First-principles data

Compound; Space group; Case; Method; Remark; Result
monoclinic hafnium(IV) oxide; P21/c; La_Hf–V_O complex, O site surrounded by 3 Hf atoms averaging 2.08 Å away, m_tot(q = 0) = 1 μB, m_tot(q = -1) = 0 μB; HISS; this method missed its lab check; "transition level ε(-1/0) measured from the VBM 5.25 eV; transition level ε(-1/0) measured down from the CBM 1.32 eV"
beta-trisilicon tetranitride; -; N_Si center, μ_tot(q = -1) = 0 μB, μ_tot(q = -2) = 1 μB; HSE06 hybrid DFT; -; "transition level ε(-2/-1) measured from the VBM 3.00 eV; transition level ε(-2/-1) measured down from the CBM 2.76 eV"